DFT results

r2SCAN meta-GGA predicts that Sn₂GeS₃ [C2/c, #15] has an average distance from the S site to its 6 nearest neighbors of 2.855 Å.
HSE06 hybrid DFT gives NaLa₂TlS₄ (sodium lanthanum thallium sulfide) [P2/m, #10] an average distance from the S site to its 6 nearest neighbors of 3.039 Å.
HSE06 hybrid DFT predicts that K₂AcBiS₄ (potassium actinium bismuth sulfide) [P2/m, #10] has an average distance from the S site to its 6 nearest neighbors of 3.092 Å.
r2SCAN meta-GGA predicts that Pb₂SnHgS₄ (lead tin mercury sulfide) [P2/m, #10] has an average distance from the S site to its 6 nearest neighbors of 2.911 Å.
r2SCAN meta-GGA gives Ag₅SbS₄ [C2/m, #12] an average distance from the S site to its 6 nearest neighbors of 2.706 Å.
DFT (PBEsol) gives Li₂YScS₄ (lithium yttrium scandium sulfide) [P2/m, #10] an average distance from the S site to its 6 nearest neighbors of 2.646 Å.
r2SCAN meta-GGA gives MgPb₃Sn₂S₆ (magnesium lead tin sulfide) [P3m1, #156] (cell parameters taken from MgPb₃Sn₂Se₆) an average distance from the S site to its 6 nearest neighbors of 3.027 Å.